According to HSE06 on r2SCAN geometries, a Zn atom (bonded to 4 O at 1.90 to 1.98 Å) in low-density amorphous InGaZnO4 (4.75 g/cm³) (defect-free, quenched sample 4) (remark: such values missed their lab check; a learned potential made the glass) has a C_Q (e²qQ/h) of ⁶⁷Zn of -5.7 MHz.